Task: estimate the HSE06 on r²SCAN geometries result for an In atom (bonded to 4 O; 3.32 Å from the defect) at an O vacancy (charge 0; the missing O was bonded to 2 Ga and 1 Zn; nearest metals Ga at 1.6 Å, Zn at 1.6 Å, Ga at 1.7 Å, Zn at 3.1 Å and In at 3.3 Å) in am-InGaZnO₄ (remark: such values missed their lab check, which had only other elements; a learned potential made the glass).
Answer: ¹¹⁵In quadrupolar coupling constant C_Q 182 MHz

Q: What does LAK on r²SCAN geometries give for an In atom (bonded to 5 O at 2.06 to 2.17 Å) in amorphous In-Ga-Zn oxide (In:Ga:Zn = 10:1:1) (defect-free, quenched sample 1) (remark: such values missed their lab check, which had only other elements; a learned potential made the glass)?
A: The ¹¹⁵In quadrupolar coupling constant C_Q is -148 MHz.

Task: estimate the r²SCAN result for an In atom (bonded to 5 O; 3.37 Å from the defect) at interstitial H (charge -1; as H on metal; nearest metals Zn at 1.7 Å, Ga at 1.8 Å, In at 2.6 Å, Ga at 3.2 Å and Zn at 3.2 Å) in amorphous In-Ga-Zn-O (In:Ga:Zn = 3:1:2) (remark: such values missed their lab check, which had only other elements; a learned potential made the glass; usually not the lowest form at this charge).
Answer: ¹¹⁵In quadrupolar coupling constant C_Q 139 MHz and quadrupolar asymmetry parameter ηQ 0.42

Q: What does LAK on r²SCAN geometries give for an In atom (bonded to 5 O; to 6 O without the defect; 2.76 Å from the defect) at an O vacancy (charge 0; the missing O was bonded to 3 In and 1 Ga; nearest metals In at 1.7 Å, Ga at 1.7 Å, In at 2.6 Å, In at 2.8 Å and In at 3.5 Å) in amorphous In-Ga-Zn-O (In:Ga:Zn = 3:1:1) (remark: such values missed their lab check, which had only other elements; a learned potential made the glass)?
A: The ¹¹⁵In quadrupolar coupling constant C_Q is 301 MHz.

Q: What does r²SCAN give for an In atom (bonded to 5 O at 2.05 to 2.33 Å) in amorphous In-Ga-Zn oxide (In:Ga:Zn = 5:1:3) (defect-free, quenched sample 3) (remark: such values missed their lab check, which had only other elements; a learned potential made the glass)?
A: The ¹¹⁵In quadrupolar coupling constant C_Q is -306 MHz and the quadrupolar asymmetry parameter ηQ is 0.15.

Q: What does HSE06 on r²SCAN geometries give for an In atom (bonded to 5 O at 2.06 to 2.25 Å) in amorphous In2O3 (defect-free, quenched sample 4) (remark: such values missed their lab check, which had only other elements; a learned potential made the glass)?
A: The ¹¹⁵In quadrupolar coupling constant C_Q is 278 MHz.

Q: What does HSE06 on r²SCAN geometries give for an In atom (bonded to 6 O at 2.07 to 2.48 Å) in amorphous In-Ga-Zn-O (In:Ga:Zn = 2:2:1) (pristine, quenched model 7) (remark: such values missed their lab check, which had only other elements; a learned potential made the glass; the sign means little, as η is near 1)?
A: The ¹¹⁵In quadrupolar coupling constant C_Q is -178 MHz.

Task: estimate the LAK on r²SCAN geometries result for an In atom (with a share of the trapped electrons; neighbours O at 2.15, 2.20, 2.31 and 2.42 Å; nearest metal In at 2.81 Å; 1.83 Å from the defect) at an O vacancy (charge 0; the missing O was bonded to 2 In and 2 Zn; nearest metals In at 1.3 Å, In at 1.8 Å, Zn at 2.3 Å, Zn at 2.7 Å and Ga at 3.5 Å) in amorphous In-Ga-Zn oxide (In:Ga:Zn = 2:1:1) (remark: such values missed their lab check, which had only other elements; a learned potential made the glass; includes a lasting rearrangement of the glass).
Answer: ¹¹⁵In quadrupolar coupling constant C_Q -285 MHz and quadrupolar asymmetry parameter ηQ 0.57

Q: What does r²SCAN give for an In atom (bonded to 5 O at 2.07 to 2.33 Å) in amorphous In-Zn oxide (In:Zn = 1:1) (defect-free, quenched sample 3) (remark: such values missed their lab check, which had only other elements; a learned potential made the glass)?
A: The ¹¹⁵In quadrupolar coupling constant C_Q is 237 MHz and the quadrupolar asymmetry parameter ηQ is 0.86.

Q: What does r²SCAN give for an In atom (bonded to 4 O; to 5 O without the defect; 2.40 Å from the defect) at an O vacancy (charge 0; the missing O was bonded to 1 In, 1 Ga and 1 Zn; nearest metals Ga at 1.5 Å, Zn at 1.7 Å, In at 2.4 Å, Zn at 3.2 Å and In at 3.7 Å) in amorphous In-Ga-Zn-O (In:Ga:Zn = 5:1:6) (remark: such values missed their lab check, which had only other elements; a learned potential made the glass)?
A: The ¹¹⁵In quadrupolar coupling constant C_Q is -282 MHz and the quadrupolar asymmetry parameter ηQ is 0.59.